Computed values

According to r2SCAN on r2SCAN+rVV10 geometries, a free-standing (011) film of 8 cation layers cut from polar orthorhombic (Pca21) HfO2 (polar axis c, with 3 × (O replaced by NH) on each face per 37 Å² cell) (remark: not checked against measurements; includes the effect of the field from its faces' net charge; rough, as the bare film leaves this phase) has an E_sub per O replaced by NH (referenced to the clean slab, NH3 consumed, H2O formed, negative if favored) of 1.293 eV. At the one-shot HSE06 on r2SCAN+rVV10 orbitals and geometries level, a vacuum-separated ZrO2 (011) slab containing 6 cation planes and constructed from the non-centrosymmetric orthorhombic structure (space group Pca2_1) (P ∥ c, OH⁻(ads) on the P+ face and H⁺(ads) on the P− face, 1 of each per 38 Å² cell) (remark: not checked against measurements; rough, as the bare film leaves this phase) shows a reaction energy relative to the bare film per pair of charges added to the surfaces, with uptake of H2O (negative if favorable) of -0.372 eV. At the r2SCAN+rVV10 level, a free-standing Hf0.5Zr0.5O2 slab (parent phase: tetragonal P42/nmc, orientation: (112), cation layers: 8) (indices based on a 3.6 × 3.6 × 5.2 Å unit cell, layered Hf/Zr ordering, 5 adsorbed H2O per face, 37 Å² surface cell) (remark: this method missed its lab check; the film left that phase as it relaxed, and what it became depends on the search; rough, as the bare film leaves this phase) shows an energy of adsorption on the initially bare film, per H2O (negative when energetically favoured) of -1.337 eV.